Ge₄Sn₂STe₅ (space group P3m1) by TPSSh → volume 27.2 Å³/atom
Sc6CoNi (space group Pmmm), -2.4% uniaxial strain along [010] by GGA-PBEsol → net magnetic moment 0.03 μB/atom
PbTi₃O₇ (space group P2₁/m), -3% [100] uniaxial strain by GFN1-xTB (tight binding) → energy relative to the unstrained cell 5.099 meV/atom, uniaxial stress, positive in tension -5.134 GPa
ScCoCuSn (space group F-43m) by r2SCAN meta-GGA → volume 15.3 Å³/atom
Mg3Pd2Zn (space group Cmmm), on the lattice of Mg3Au2Zn by GGA-PBEsol → density of states within about 0.2 eV of the Fermi level 0.323 states/eV per atom
YCoZn₄ (space group F-43m), at a pressure of 10 GPa by r2SCAN meta-GGA → volume 14.1 Å³/atom
NbPt₃ (space group Pm-3m), -0.75% [001] uniaxial strain by DFT-LDA → theoretical band gap 0.00 eV
ordered Ta₁.₅Nb₀.₅O₅ (space group Cm), under biaxial strain of -1.6% in the (001) plane by evGW@r2SCAN → theoretical smallest direct gap 4.608 eV
Ru₃Co₂Al₅ (space group R-3m) by BEEF-vdW → density of states within about 0.2 eV of the Fermi level 0.636 states/eV per atom
Rb₂MnF₄ (space group Fmmm) by HSE06 hybrid DFT → theoretical band gap 4.95 eV
RbPbBi (space group P6₃mc), under biaxial strain of +1% in the (11-20) plane by GW (G0W0@HSE06) → theoretical band gap 0.52 eV
CH₃SiNO (space group Pnma) by HSE06+D3(BJ) (remark: without LO-TO splitting) → highest zone-center phonon frequency 2399 cm-1